| formula | symmetry | system | functional | remark | result |
|---|---|---|---|---|---|
| O vacancy in amorphous In–Zn–O with a cation ratio In:Zn of 1:5 | - | averaged across samples, E<sub>F</sub> at the CBM, relative to half the O<sub>2</sub> energy | HSE06 | a learned potential made the glass; not checked against measurements | min. E<sub>f</sub> over sites (charge state +2) 1.81 eV; min. E<sub>f</sub> over sites (charge state 0) 2.48 eV |
| bare W(110) | - | full inhibitor layer of methanesulfonic acid (bound by MeSO3H → CH3SO3* + ½ H2), 1.48 nm² cell, 6.1 molecules per nm² | rev-vdW-DF2//r2SCAN+rVV10 | r2SCAN+rVV10 missed its lab check on layers' densities and losses | mean ΔE<sub>r</sub> per molecule -2.07 eV; reaction energy for refilling the vacancy left by the most weakly bound molecule -0.67 eV |
| Si(111):H (1 H per top Si) | - | etch step (*Si)GeBr3 + H2O(g) → *SiH + GeBr3(OH)(g) (H2O breaking the last Ge-Si back bond), 1.15 nm² surface cell | RPBE//r2SCAN+rVV10 | r2SCAN+rVV10 missed its lab check on barriers | energy barrier from the adsorbed reactants to the transition state 2.08 eV; saddle-point energy relative to the separated-reactant asymptote 2.12 eV; activation energy of the reverse reaction starting from the adsorbed products 1.99 eV; ΔE<sub>overall</sub> (maximum of later-state minus earlier-state energy, incl. desorption) 2.12 eV |
| bare Cu(110) | - | reaction BuSH → SBu* + H* (by S-H scission; BuSH = butanethiol), 1.08 nm² cell | r2SCAN+rVV10 | not checked against measurements | reaction energy to the adsorbed products relative to the separated reactants (annealed surface) -2.27 eV |
| 4H-carborundum | - | silicon vacancy complexed with a substitutional nitrogen impurity at the carbon site (VSi–NC), 4H polytype, charge 0, spin 3/2, on the hexagonal site of C and the quasi-cubic site of Si, about Cs symmetry, nucleus: C with 4 Si at 1.88 to 1.91 Å, 2.92 Å from the atom with the most spin, mean of 2 alike | HSE06 | a state with opposed spins is lower; not HSE06's ground state | isotropic ¹³C hyperfine coupling constant 7.05 MHz; axial component b of the carbon-13 hyperfine tensor (A∥ = a + 2b) 1.60 MHz; spin density integrated over the atom's Voronoi cell 0.043 electrons; integrated s spin density inside the atomic PAW sphere 0.004 electrons; p-projected spin magnetization within the atom's PAW sphere 0.024 electrons |
| ZnO (space group P63mc) doped with 1.2×10²¹ cm⁻³ Cd (2.78% of the Zn sublattice) | - | periodically repeated neutral dopants, lattice constants fixed at the undoped r2SCAN values, no SOC | LAK on r2SCAN geometries | not checked against measurements | root-mean-square matrix element for electron scattering by dopants, multiplied by the cell volume, at wavevector transfer 0.60 Å⁻¹ and 1.05 eV from the band edge 42 eV Å³ |
| elementary step CH<sub>3</sub>C(CH<sub>2</sub>)(CH<sub>3</sub>)N* → CH<sub>3</sub>C(CH)(CH<sub>3</sub>)N* + H* on Si-terminated MoSi<sub>2</sub>(10-11) (hexagonal phase) | - | - | r2SCAN+rVV10//rev-vdW-DF2 | the same calculation in rev-vdW-DF2 missed its lab check | activation energy from the adsorbed reactant 1.09 eV |
| zinc-blende gallium monoarsenide | F-43m | substitutional yttrium impurity at the gallium site (YGa) | DD-RSH-CAM | a further charge may be stable | stable dopant charge state q (the only one) 0.00 e |
| the reaction Mo(CH2CHCH2)Cp(CO)2* + H* → Mo(CH2CHCH2)(CO)2* + CpH* on Mo(321) | - | - | rev-vdW-DF2 | this method missed its lab check; the barrier may be far too high, as the path may not begin at the reactant's lowest pose; only an estimate, as no saddle converged | activation barrier from reactants adsorbed at infinite separation 2.98 eV |
| amorphous Si<sub>3</sub>N<sub>4</sub> film surface with NH<sub>2</sub> and NH site densities of 4.3 and 4.3 nm⁻², respectively | - | reaction N-H* + MoCl5 → N-MoCl4* + HCl at a full inhibitor layer of 2,2,6,6-tetramethyl-3,5-heptanedione (enol) (bound by Hthd + NH2* → C11H19O2* + NH3; 1.7 per nm²), less one molecule per cell,, 1.16 nm² supercell | HSE06-D3(BJ)//r2SCAN+rVV10 | not checked against measurements; an unconfirmed saddle; its edge-sharing tetrahedra may be unusually reactive; one patch of a glass that a learned potential made; the reference layer relaxed to a lower form; the slab has a lower form | ΔE‡ relative to the separated reactants -1.38 eV; ΔE<sub>TS</sub>, inhibited minus uninhibited surface, each at its best site -0.11 eV |
| baddeleyite-type hafnium(IV) oxide | - | substitutional tellurium impurity at the oxygen site (TeO), 4-fold Hf-coordinated O site, mean distance 2.20 Å, total magnetic moment 1 μB for q = +5 and 0 μB for q = +4, metastable configuration for q = +5 | HISS | it has rearranged away from the named sites; one charge is never the lowest (negative U); an unsure charge correction; the host also self-traps holes; such values missed their lab check | vertical optical emission energy, defect to valence band, charge +4 before capture 0.10 eV; optical ionization energy (vertical) for hole detrapping from charge +5 2.36 eV |
| reaction Al(N(CH3)2)2(Cp)* → Al(N(CH3)2)(Cp)* + N(CH3)2* on Al-terminated γ-TiAl(110) | - | - | r2SCAN+rVV10//rev-vdW-DF2 | the same calculation in rev-vdW-DF2 missed its lab check; the slab's lower magnetic state isn't used | activation energy from the adsorbed reactant 0.45 eV; TS energy vs. gas-phase reactant -2.33 eV |
| SiClI3 adsorbed on Si-terminated IrSi(011) (axes b < a < c) | - | - | rev-vdW-DF2 | this method missed its lab check; some starts fell apart, so it may be short-lived | adsorption energy ΔE<sub>ads</sub> (exothermic negative) -0.89 eV; ΔE<sub>f</sub> [HCl(g)/SiH<sub>4</sub>(g)/HI(g)/H<sub>2</sub>(g) reference] -3.65 eV |
| InGaZnO<sub>4</sub> (amorphous, low density, 5.24 g/cm³) | - | In atom (bonded to 5 O; to 4 O without the defect; 3.27 Å from the defect) at an O vacancy (charge 0; the missing O was bonded to 3 In and 1 Zn; nearest metals In at 1.5 Å, In at 2.0 Å, Zn at 2.8 Å, In at 2.8 Å and In at 3.3 Å) | LAK on r2SCAN geometries | such values missed their lab check, which had only other elements; a learned potential made the glass | ¹¹⁵In quadrupole coupling C_Q (eQV_zz/h) 210 MHz |
| Y-for-N substitution in a suspended h-BN monolayer | - | - | HSE06 | the same atoms are lower as another defect; the conduction band edge is a weakly bound state; such values missed their lab check | transition level ε(1+/0) measured down from the CBM 3.50 eV |
| HfO<sub>2</sub> in the monoclinic P21/c structure with 1.56% O-site vacancies, uncompensated | - | lattice-matched to the (111) plane of the polar phase at +2% biaxial strain, in its own lowest-energy orientation, Hf<sub>32</sub>O<sub>63</sub> supercell | r2SCAN+rVV10 | - | mass density 10.548 g/cc; effective polar optical phonon frequency 342 1/cm |